Simulation summary

tetragonal Zr3GeO8(101) grown on tetragonal TiAl(101)
functional: r2SCAN+rVV10
remark: this method missed its lab check
static relative permittivity of the film normal to the interface: 26.5

As in place of Si at the interface of IrSi(001) on Si(111), 1.3×10¹⁴ per cm²
functional: DFT-HSE06
remark: an idealized interface; the same calculation in r2SCAN failed its lab check
barrier height for electrons (ΦB,n): 0.28 eV
p-type SBH: 0.87 eV

rhombohedral Th3N4(0001) grown on orthorhombic SiSe2(100)
functional: r2SCAN+rVV10
work of interfacial separation: 0.21 J/m²
minimum distance across the interface d_min: 3.30 Å
interface dipole potential: 0.26 eV

Hf5Si3/GaN(0001) Schottky junction
functional: r2SCAN with HSE06 band edges
remark: this method failed its lab check
φBn: 1.29 eV
φBp: 1.86 eV

hexagonal Hf2S(10-10) grown on trigonal BiPO4(0001)
functional: r2SCAN+rVV10
minimum distance across the interface d_min: 2.00 Å
interface dipole potential: -0.35 eV

Fm-3m RbI(100) on P4/nmm BiOI(001)
functional: r2SCAN+rVV10 with HSE06 band edges
Ev(RbI) - Ev(BiOI): 1.08 eV

LaAl0.5Lu0.5O3/AgTa0.75Nb0.25O3 grown on LaAl0.5Lu0.5O3(001)
functional: a dielectric-dependent hybrid + SOC
remark: this method failed a lab check: barrier for electrons
Ec(AgTa0.75Nb0.25O3) - Ec(LaAl0.5Lu0.5O3): -3.167 eV

cubic AlAs(110)/tetragonal CuInS2(110) heterostructure, fit 3
functional: DFT-HSE06
remark: this method missed its lab check
Ev(AlAs) - Ev(CuInS2): 0.06 eV
Ec(AlAs) - Ec(CuInS2): 0.84 eV